Computed values

compound & functional & remark & (+2/0) transition level standard deviation over sites at the upper edge of the valence band [eV] & standard deviation over sites at the valence band maximum of the transition level ε(+2/0) relative to the VBM [eV] \\
\hline
self-trapped holes (a peroxide at charge +2) in amorphous In-Ga-Zn oxide (In:Ga:Zn = 2:1:3) & HISS & a learned potential made the glass; not checked against measurements, and a related check on crystals missed & 0.18 & 0.17 \\
hole-induced peroxide defect (self-trapped holes, net charge +2) in amorphous In-Ga-Zn oxide of atomic ratio In:Ga:Zn = 4:2:3 & DD-PBE0 & a learned potential made the glass; not checked against measurements, and a related check on crystals missed & 0.19 & 0.19 \\